r2SCAN+SOC gives the (001) surface plane of ZrTiSi in I4/mmm, no. 139 (14.7 Å thick layer) a WF of 3.24 eV.

r²SCAN gives the (100) surface plane of TiRhPtAu in I-4m2, no. 119 (9.9 Å thick layer) a WF of 4.59 eV.

r2SCAN+SOC predicts that a substitutional Sb impurity at the Bi site (SbBi) (11-fold site) in a sheet of CuBi (1 out of 16) has a WF of 3.78 eV.

r²SCAN predicts that the (10-10) surface of Sc6ZnTe2 in P-62m (6.7 Å film) has a WF of 3.24 eV.

TM predicts that the (11-20) surface plane of InSnBi in P3m1, no. 156 (6.8 Å thick layer) has a WF of 3.87 eV.

GGA-PBEsol predicts that the (110) surface plane of TiRhCoSn in F-43m, no. 216 (8.7 Å thick layer) (remark: not the ground state) has a WF of 4.34 eV.

r²SCAN gives the (101) surface plane of LaRhAsF in P4/nmm, no. 129 (10.9 Å thick layer) a WF of 2.54 eV.

GGA-PBEsol predicts that the (10-10) surface plane of Hg2NbF6 in P-31m, no. 162 (8.7 Å thick layer) has a WF of 6.55 eV.

GGA-PBEsol predicts that the (10-10) surface of K5LiSb2 in R-3m (8.6 Å film) has a WF of 2.44 eV.

GGA-PBEsol predicts that the (11-20) surface plane of Ti2Co3Al2 in R3m, no. 160 (5.5 Å thick layer) (remark: doubtful: the cells may differ in a second way, such as a distortion that only some of them made, so their differences needn't come from the stated change) has a WF of 3.62 eV.

r²SCAN gives the (110) surface plane of Nb2Al3 in C2/m, no. 12 (9.7 Å thick layer) a WF of 3.63 eV.

r²SCAN gives the (11-20) surface plane of ScSe in P-6m2, no. 187 (12.6 Å thick layer) a WF of 3.29 eV.

HSE predicts that the (11-20) surface of Hf2ZrN2 in R3m (9.6 Å film) has a WF of 3.41 eV.

GGA-PBEsol predicts that the (101) surface plane of NdCo2P2 in I4/mmm, no. 139 (3.5 Å thick layer) has a WF of 4.85 eV.

GGA-PBEsol predicts that the (110) surface plane of NbCoNiAl in F-43m, no. 216 (10.4 Å thick layer) has a WF of 4.40 eV.

r²SCAN gives the (10-10) surface of Ti3Ni3GeSi2 in P-62m (15.8 Å film) a WF of 3.56 eV.

r²SCAN predicts that the (10-10) surface plane of rhombohedral Ni3Se2 in R32, no. 155 (6.9 Å thick layer) has a WF of 5.04 eV.

r2SCAN+D3(BJ) predicts that the (100) surface plane of LaIr2Al2 in P4/nmm, no. 129 (6.4 Å thick layer) has a WF of 4.01 eV.

HSE predicts that the (010) surface of Au3In5Sb in Imm2 (7.0 Å film) (remark: doubtful) has a WF of 4.09 eV.

GGA-PBEsol predicts that the (101) surface plane of VMo4Si3 in I4/mcm, no. 140 (4.3 Å thick layer) has a WF of 4.51 eV.

GGA-PBEsol gives the (11-20) surface of Sr2MgZn in R3m (7.1 Å film) a WF of 2.97 eV.

rMS-RPBEl predicts that the (110) surface plane of Ti3Ir in Fm-3m, no. 225 (8.8 Å thick layer) has a WF of 4.11 eV.

GGA-PBEsol gives a neutral Se-on-Si antisite (SeSi) (next to 2 Se and 2 Si) in a sheet of Si2Se (periodic cell with 24 atoms) (remark: doubtful) a WF of 4.74 eV.

GGA-PBEsol gives the (100) surface of YZrGe in P4/nmm (16.5 Å film) a WF of 3.48 eV.

r2SCAN+rVV10 predicts that the (11-20) surface plane of CrN2 in P-6m2, no. 187 (5.4 Å thick layer) (remark: doubtful) has a WF of 3.45 eV.

r2SCAN+rVV10 predicts that the (110) surface plane of NbPd3Zn2 in P4/mmm, no. 123 (8.0 Å thick layer) has a WF of 4.53 eV.

HSE predicts that the (11-20) surface plane of LaRhP in P63/mmc, no. 194 (8.2 Å thick layer) has a WF of 3.50 eV.

BLYP predicts that the (010) surface of Bi3AsTe3 in P21/m (6.5 Å film) has a WF of 3.75 eV.

r²SCAN predicts that the (001) surface plane of V2Pd5 in C2/c, no. 15 (3.5 Å thick layer) has a WF of 4.10 eV.

GGA-PBEsol predicts that the (101) surface of Co2PtNi2Al5 in P4/mmm (5.5 Å film) has a WF of 4.23 eV.

r²SCAN gives the (100) surface of LaPtAuAl2 in P4/nmm (8.7 Å film) a WF of 3.91 eV.

HSE predicts that the (010) surface of Rh2Ni in Pmmn (9.2 Å film) (remark: doubtful) has a WF of 4.67 eV.